DFT results

ZrSnO4 (space group Pnc2) by DFT-LDA (remark: doubtful: it includes the strain energy of another functional's geometry) → E_f -2.87 eV atom⁻¹
InGaZnO4 (space group R3m), -1.5% isotropic strain within the (0001) plane by PET-OMAD-S+D3(BJ) (machine-learned potential) → volume 11.3 Å^3/atom
MgZnO2 (space group Cm) by DFT-LDA → shortest Zn–X distance (X any atom) 1.929 Å
Sc2Mn2N3Cl3 (space group P-6m2) by DFT-LDA → near-Fermi-level density of states (DOS, window half-width ≈ 0.2 eV) 0.228 states/eV per atom, spin polarization near the Fermi level 71.67 %, largest local magnetic moment (spin contribution) 3.684 μ_B
ScCu2InO4 (space group P312) by PW91 → theoretical direct gap Eg,dir 1.330 eV
8H-SiC (space group P63mc), -0.8% biaxial strain in the (10-10) plane by GGA-PBEsol → c 19.97 Å, ρ 3.265 g/cm3, average distance from each atom to its closest neighbor 1.876 Å, minimum first-shell distance around C 1.875 Å, longest C–neighbour distance in the first coordination sphere 1.884 Å, strain along the (10-10) plane normal 0.288 % [experiment: unstrained SiC (8H, P63mc): a = 3.078, c = 20.108 Å; unstrained SiC (phase not stated): density = 3200 kg/m³ (filament)]
NaHS (space group P21/m), sheared by +5.4% between the [001] and [010] axes by GGA-PBEsol → strain-induced change in total energy 1.014 meV/atom, τ 0.379 GPa
Li2NbBiO6 (space group R3), uniaxially strained by -1% along [0001] by DFT-LDA → average lateral strain 0.104 %
GeSiO4 (space group Cmmm) by GGA-PBE → bulk modulus 227 GPa
MnMoB2 (space group I-4m2) by GGA-PBEsol → total magnetic moment per atom 0.42 μB per atom
BaSrZr2O6 (space group P4/mmm), -3% isotropic strain within the (001) plane by DFT-LDA → theoretical direct gap Eg,dir 3.312 eV
Cd2SnSe3 (space group P-3m1), lattice fixed to that of Pb2SnSe3 by GGA-PBE → theoretical bandgap 0.00 eV
NbWS3Te (space group P3m1), -2% isotropic strain within the (0001) plane by DFT-LDA → near-Fermi-level density of states (DOS, window half-width ≈ 0.2 eV) 0.442 states/eV per atom
CuZr (space group Cm) by GGA-PBE → near-Fermi-level density of states (DOS, window half-width ≈ 0.2 eV) 1.025 states/eV per atom, relative energy E_rel vs. the CsCl-type polymorph -13.83 meV/atom
Mg5Cd3S8 (space group Cmm2) by GGA-PBEsol → ρ 3.180 g/cm3, average distance from each atom to its closest neighbor 2.459 Å, unit-cell parameter a 8.096 Å, unit-cell edge length b 8.097 Å, c 11.39 Å
HfTi3O8 (space group C222) by GGA-PBE → E_f -3.18 eV atom⁻¹